Crystal  Symmetry  Case  Functional  Remark  Nb-N bond length (most elongated bond of this type) under a shear strain of 17.5% [Å]  Nb-N bond length (most elongated bond of this type) under a shear strain of 21% [Å]
NbN  Fm-3m  in shear on (110) along [1-10], other stresses relaxed  DFT (r2SCAN)  in r2SCAN the structure is unstable, or nearly so, even before it's strained  2.468  2.530